Ni3CuP8 (P-1) by r2SCAN → E<sub>form</sub> -0.31 eV atom⁻¹